Simulation summary

Pd5SbAs (space group No. 123) by DFT-r2SCAN → crystallographic density Dx 10.52 g/cm3, energy relative to competing phases 12 meV atom⁻¹, cohesive energy 4.10 eV atom⁻¹, D(EF) 0.65 per eV per atom
CaPtGa (space group No. 62) by DFT-r2SCAN → crystallographic density Dx 8.52 g/cm3, energy relative to competing phases -25 meV atom⁻¹, cohesive energy 4.52 eV atom⁻¹, D(EF) 0.55 per eV per atom
LaAgO2 (space group R-3m) by DFT-r2SCAN → crystallographic density Dx 5.95 g/cm3, energy relative to competing phases 23 meV atom⁻¹, cohesive energy 5.49 eV atom⁻¹
NaTaB2O6 (space group Pna21) by DFT-r2SCAN → crystallographic density Dx 4.21 g/cm3, energy relative to competing phases 42 meV atom⁻¹, cohesive energy 6.56 eV atom⁻¹
2H-LiNbSe2 by DFT-r2SCAN → crystallographic density Dx 5.87 g/cm3, cohesive energy 4.51 eV atom⁻¹
YTh2Se4 (space group No. 12) by r²SCAN+rVV10 → crystallographic density Dx 7.36 g/cm3, energy relative to competing phases 77 meV atom⁻¹, cohesive energy 5.91 eV atom⁻¹, D(EF) 0.40 per eV per atom
scandium iodide (space group No. 148) by vdW-DF-cx → crystallographic density Dx 4.80 g/cm3, energy relative to competing phases -230 meV atom⁻¹; vs experiment: density 4.65 g/cm³
TlIn3I2Br2 (space group No. 25) by r²SCAN+rVV10 → crystallographic density Dx 5.86 g/cm3, energy relative to competing phases 10 meV atom⁻¹, cohesive energy 2.70 eV atom⁻¹
PdH (space group F-43m) by DFT-r2SCAN → crystallographic density Dx 9.53 g/cm3, energy relative to competing phases -39 meV atom⁻¹, D(EF) 0.22 per eV per atom
Sr4GaGe3 (space group Pmm2) by DFT-r2SCAN → crystallographic density Dx 4.51 g/cm3, energy relative to competing phases 9 meV atom⁻¹, cohesive energy 3.40 eV atom⁻¹, D(EF) 0.26 per eV per atom
HgInGaTe4 (space group No. 82) by DFT-r2SCAN → crystallographic density Dx 6.22 g/cm3, energy relative to competing phases 5 meV atom⁻¹, cohesive energy 2.50 eV atom⁻¹
Mg2Pd5CdPb2 (space group I4/m) by DFT-r2SCAN → crystallographic density Dx 10.47 g/cm3, energy relative to competing phases 42 meV atom⁻¹, cohesive energy 3.52 eV atom⁻¹, D(EF) 0.39 per eV per atom
W2AuBe2 (space group No. 127) by DFT-r2SCAN → crystallographic density Dx 15.39 g/cm3, energy relative to competing phases 312 meV atom⁻¹, cohesive energy 5.27 eV atom⁻¹, D(EF) 0.43 per eV per atom
OsSbP (space group No. 14) by DFT-r2SCAN → crystallographic density Dx 10.53 g/cm3, energy relative to competing phases 77 meV atom⁻¹, cohesive energy 4.94 eV atom⁻¹
Cs2As3 (space group Fmmm) by r²SCAN+rVV10 → crystallographic density Dx 4.19 g/cm3, energy relative to competing phases -32 meV atom⁻¹, cohesive energy 2.74 eV atom⁻¹
TaO2I (space group Cmcm) by r²SCAN+D4 → crystallographic density Dx 7.31 g/cm3, energy relative to competing phases -19 meV atom⁻¹
cubic double perovskite Ba2CaMoO6 by r²SCAN+rVV10 → crystallographic density Dx 5.76 g/cm3, cohesive energy 5.99 eV atom⁻¹
Hg3TeO6 (space group No. 206) by DFT-r2SCAN → crystallographic density Dx 8.76 g/cm3, energy relative to competing phases -34 meV atom⁻¹, cohesive energy 2.78 eV atom⁻¹
Na2RuONCl5 (space group No. 31) by DFT-r2SCAN → crystallographic density Dx 2.62 g/cm3, energy relative to competing phases 18 meV atom⁻¹, cohesive energy 3.47 eV atom⁻¹
silver tricyanomethanide (space group No. 46) by r²SCAN+D4 → crystallographic density Dx 2.73 g/cm3, energy relative to competing phases 515 meV atom⁻¹
NaBe2As2 (space group No. 139) by r²SCAN+rVV10 → crystallographic density Dx 3.70 g/cm3, energy relative to competing phases 50 meV atom⁻¹, cohesive energy 3.36 eV atom⁻¹, D(EF) 0.16 per eV per atom
bismuth sulfobromide (space group No. 62) by r²SCAN+rVV10 → crystallographic density Dx 6.28 g/cm3, energy relative to competing phases 30 meV atom⁻¹, cohesive energy 2.99 eV atom⁻¹; vs experiment: density 6.83 g/cm³ (298 K, X-ray)
Cs2CaZnF6 (space group Fm-3m) by DFT-r2SCAN → crystallographic density Dx 4.87 g/cm3, energy relative to competing phases 12 meV atom⁻¹, cohesive energy 4.28 eV atom⁻¹
Li2CO3 (space group Cmc21) by DFT-r2SCAN → crystallographic density Dx 2.18 g/cm3, energy relative to competing phases 26 meV atom⁻¹, cohesive energy 5.21 eV atom⁻¹; vs experiment: Li2CO3 (C2/c): density 2.11 g/cm³ (273 K)